With r²SCAN, we obtain for In5N2P3 [Cm, monoclinic] ((11-20) in-plane biaxial strain of -2%) a volume of 21.0 Å³ per atom. Calculations on HfSnO4 [P-4m2] with PBE yield a volume of 11.7 Å³ per atom. Calculations on intermetallic NbMo [Cmmm, orthorhombic] with MACE-MPA-0 (machine-learned potential) yield a bulk modulus of 250 GPa. Calculations on CaZn2Pb2 [P4/nmm] with PBEsol yield a volume of 24.8 Å³ per atom.